Calculated properties

[r2SCAN+U] Fe11O16 (space group Cc): heat of formation = -1.6 eV atom⁻¹
[r2SCAN] Mg3NiO4 (space group Pm-3m): heat of formation = -2.5 eV atom⁻¹
[r2SCAN] Ta2NbO8 (space group P-1): heat of formation = -2.8 eV atom⁻¹
[r2SCAN] ZrCoPd2 (space group Pm): heat of formation = -0.6 eV atom⁻¹
[r2SCAN+rVV10] Hg4SiO4 (space group P42/mmc): heat of formation = -1.1 eV atom⁻¹
[PBEsol] LiTi2Co2Rh4InSn2 (space group I4/mmm): heat of formation = -0.5 eV atom⁻¹
[r2SCAN] BaCoGaN2 (space group P21): heat of formation = -0.4 eV atom⁻¹
[r2SCAN+rVV10] In2Sn2S5 (space group P21/m): heat of formation = -0.5 eV atom⁻¹